Computed values

At the PBEsol+D3(BJ) level, CaCdS2O8 [Amm2] shows an electron effective mass of 0.49 electron masses.
At the DFT-PBE level, monoclinic ordered Sn₀.₅Ge₀.₅O₂ [C2/m] (fixed SnSiO₄ cell) shows an electron effective mass of 0.48 electron masses.
At the DFT-PBEsol level, trigonal Cu₄Ga₃InO₈ [P3̄m1] (shear strain of +0.75% between the [112̄0] and [0001] directions) shows an electron effective mass of 0.54 electron masses.
At the DFT-PBE level, rhombohedral AlGaO₃ [R3] ((0001)-plane biaxial strain: +2.25%, cell clamped out of plane) shows an electron effective mass of 0.30 electron masses.
According to GFN1-xTB (tight binding), trigonal MoSSe [P3̄m1] (biaxial ε_∥ = +1.6%, (0001) plane) (remark: doubtful: it relaxed to a cell whose proportions differ from the given one's by over 8%) has an electron effective mass of 0.79 electron masses.
At the DFT-PBEsol level, rhombohedral ordered In₀.₅Ga₁.₅O₃ [R3] shows an electron effective mass of 0.20 electron masses.
According to DFT-PBE, trigonal ordered CdS₀.₅Se₀.₅ [P3m1] (biaxial ε_∥ = +1.6%, (101̄0) plane) has an electron effective mass of 0.08 electron masses.
At the PBEsol+D3 level, K2CaC2O6 [R-3m] (-1.5% biaxial strain in the (0001) plane) shows an electron effective mass of 0.89 electron masses.
According to optB88-vdW, monoclinic CdGeO₄Sn₂ [Cm] (1.5 GPa) has an electron effective mass of 0.93 electron masses.
According to revPBE, tetragonal FS₃ScSr₂ [I4mm] (3 GPa) (remark: doubtful) has an electron effective mass of 0.37 electron masses.
At the DFT-PBEsol level, Sr2ScNbO6 [P4/mmm] (remark: doubtful) shows an electron effective mass of 0.42 electron masses.
According to rev-vdW-DF2, monoclinic O₂SnSr [P2₁/m] has an electron effective mass of 0.93 electron masses.
According to DFT (r2SCAN), rhombohedral O₆SiSnZn₂ [R3] (biaxial ε_∥ = +2%, (112̄0) plane) has an electron effective mass of 0.26 electron masses.
According to PBEsol+D3, orthorhombic BiIO₂Sr [Cmcm] (-0.5% strain applied along the [100] axis) has an electron effective mass of 0.52 electron masses.
At the r2SCAN+D3(BJ) level, trigonal ordered InSe₀.₇₅S₀.₂₅ [P3m1] shows an electron effective mass of 0.13 electron masses.
At the DFT (LDA) level, monoclinic Li₂N₂O₃S₃ [C2] (-1% strain applied along the [100] axis) (remark: doubtful: the gap is so narrow that the bands may be inverted) shows an electron effective mass of 1.04 electron masses.
According to r2SCAN+rVV10, rhombohedral GeS₄Sb₂ [R3m] (+0.5% strain applied along the [0001] axis) (remark: doubtful: the gap is so narrow that the bands may be inverted) has an electron effective mass of 0.27 electron masses.
According to LAK, tetragonal Al₂BiLaO₆ [I4̄2m] (-0.5% strain applied along the [001] axis) has an electron effective mass of 0.32 electron masses.
According to DFT-PBEsol, orthorhombic O₄ScTa [Cmc2₁] (10 GPa) (remark: doubtful) has an electron effective mass of 1.75 electron masses.
According to DFT (LDA), orthorhombic CdHgS₃Zn [Imm2] has an electron effective mass of 0.08 electron masses.
At the DFT-PBE level, orthorhombic Na₂NbO₆Ta [Pmm2] (remark: doubtful) shows an electron effective mass of 0.43 electron masses.
At the GLLB-SC level, trigonal GaN₃ScY [P3m1] shows an electron effective mass of 0.44 electron masses.
At the DFT (r2SCAN) level, rhombohedral BInN₂ [R3m] (5 GPa) shows an electron effective mass of 0.21 electron masses.
According to SCAN, TiSiO4 [P2] (-3.6% uniaxial strain along [010], other dimensions held) has an electron effective mass of 1.83 electron masses.
At the DFT (r2SCAN) level, tetragonal ordered Sc₀.₅In₀.₅N [P4/mmm] shows an electron effective mass of 0.13 electron masses.
According to DFT (r2SCAN), tetragonal CGeSi₂ [I4̄2d] (biaxial ε_∥ = -1%, (001) plane) has an electron effective mass of 0.24 electron masses.
According to DFT (r2SCAN), orthorhombic ordered W₀.₇₅Mo₀.₂₅O₃ [Amm2] (-2.4% strain applied along the [010] axis) has an electron effective mass of 0.27 electron masses.
According to GLLB-SC, Pb4S3Se [Pm] has an electron effective mass of 0.20 electron masses.
At the DFT-PBE level, tetragonal Ge₃Si₂Sn [I4̄m2] (remark: doubtful: the gap is so narrow that the bands may be inverted) shows an electron effective mass of 0.04 electron masses.
At the DFT-PBE level, sphalerite-type CdTe (-1.2% strain applied along the [110] axis) shows an electron effective mass of 0.06 electron masses. Experiment gives unstrained CdTe (cubic, F-43m) an electron mass of 0.096 m_e.
According to revPBE, Y2Si2O7 [P21/m] has an electron effective mass of 0.49 electron masses.
According to GLLB-SC, Mg2CdCl6 [C2/m] has an electron effective mass of 0.70 electron masses.